First-principles data

Crystal, Space group, System, Theory, Density of states within about 0.4 eV of the Fermi level [states/eV per atom]
Cs3RbK2Bi2, "P3m1, #156", "neutral V_K defect (9-fold site), calculated in a cell of 32 atoms", PBEsol, 1.055